Task: estimate the PBE result for rutile TiO2 in P42/mnm (+1.5% biaxial strain in the (001) plane).
Answer: total energy per atom referenced to zero strain 4.402 meV/atom and direction-averaged in-plane stress σ$_{ip}$ (positive for tension) 4.711 GPa

Q: What does GFN1-xTB (tight binding) give for WMoSSe3 in P3m1 (-3% biaxial strain in the (0001) plane)?
A: The total energy per atom referenced to zero strain is 20.59 meV/atom and the direction-averaged in-plane stress σ$_{ip}$ (positive for tension) is -6.166 GPa.